(100) Co<sub>2</sub>LaAsN surface (Cmcm, #63), 3.7 Å slab by r²SCAN => surface energy σ 1.4 J m-2